formula & space group & system & functional & remark & result \\
\hline
RbGaC2O6 & R-3 & - & r2SCAN & - & formation energy from the elements -1.78 eV/atom \\
trigonal Hg$_2$Mg$_2$Se$_3$Te & P3m1 & - & r2SCAN+rVV10 & - & average volume per atom 29.2 Å3/atom \\
cubic GaCuPdMg & F$\bar{4}$3m & - & PBEsol & - & bulk elastic modulus 120 GPa \\
MgCd3Te2SSe & Pm & - & r2SCAN & - & harmonic mean of the directional hole effective masses 0.354 m_0; Γ-point frequency of the computational cell's topmost phonon branch 299.7 cm-1; ΔE$_{mix}$ vs. Pm MgCd$_3$S$_3$Se and Pm MgCd$_3$Te$_3$Se 2.029 meV/atom \\
orthorhombic AlMoTi$_2$N$_2$ & Imm2 & at 12 GPa & PET-MAD-S 1.6 (machine-learned potential) & - & lowest optical phonon frequency at Γ (imaginary shown as negative) 194.2 cm-1 \\
orthorhombic VTaNb & Imma & +1.5% shear strain between [100] and [001] & r2SCAN & without LO-TO splitting & ω$_{max}$(Γ) 330 cm-1 \\
rock-salt gallium(II) telluride & Fm$\bar{3}$m & +4.5% shear strain between [001] and [110] & HISS & - & lowest optical phonon frequency at Γ (imaginary shown as negative) 46.91 cm-1 \\
trigonal Al$_3$ScN$_4$ & P3m1 & - & vdW-DF2 & - & average volume per atom 11.9 Å3/atom \\
cubic Sr$_3$GeO$_5$ & P$\bar{4}$3m & at 5 GPa & rigid-ion Morse (force field) & - & average volume per atom 16.3 Å3/atom \\
MgZrCu4 & F-43m & - & SevenNet-l3i5 (machine-learned potential) & - & longitudinal acoustic velocity (polycrystalline average) 5.109 km/s; S-wave velocity of the polycrystalline material 2.549 km/s; Θ$_D$ (elastic) 347.1 K \\
LaY2HfO & P4/mmm & - & LDA & - & formation energy from the elements -1.23 eV/atom \\
FeAsTe & P21/c & - & LDA & - & average volume per atom 17.3 Å3/atom \\
LiLaS2 & I41/amd & - & HSE06 & - & average volume per atom 23.8 Å3/atom \\
trigonal SnPb$_5$S$_5$Se & P3m1 & - & PBEsol & - & polycrystalline shear modulus in the Voigt-Reuss-Hill approximation 32.31 GPa; isotropic Young's modulus in the Voigt–Reuss–Hill (VRH) scheme 81.70 GPa; second-order elastic constant C$_{11}$ 99.01 GPa; second-order elastic constant C$_{12}$ 29.59 GPa; second-order elastic constant C$_{13}$ 44.88 GPa; second-order elastic constant C$_{33}$ 83.37 GPa \\
ZrPtPdZn & Imm2 & - & HSE06 & - & bulk elastic modulus 166 GPa \\
monoclinic LaBaBS$_4$ & C2/m & - & EV93 & - & theoretical bandgap energy 2.33 eV \\